DFT results

r2SCAN+rVV10 predicts that initially bare Ag(111), after adsorbing 20.8 Cl per nm² (0.86 nm² cell) (remark: a rebuilt layer, which a real surface needn't reach; from a provisional projection) has an avg. ICOHP (Ag–Ag back bonds, intact), before modification, surface Ag binding 3 added Cl of -0.61 eV and a bond-averaged ICOHP for intact back bonds from surface Ag with 3 added Cl to neighboring Ag, after modification of -0.62 eV.